* orthorhombic IrPTe [Pmn21, #31]: r2SCAN meta-GGA V/N 19.3 Å3/atom
* HfNiSi2 [P4/nmm]: r2SCAN meta-GGA theoretical density 8.249 g/cm3, mean nearest-neighbour (NN) spacing 2.481 Å, unit-cell parameter a 3.672 Å, lattice constant c 8.760 Å, average distance from the Hf site to its 12 nearest neighbors 2.824 Å
* In2SnTeO8 [Cmmm]: HSE06 hybrid DFT calculated electronic band gap 2.56 eV
* tetragonal Rb2TiCl4Br2 [I4/mmm, #139]: HSE06 hybrid DFT ΔEf -1.88 eV per atom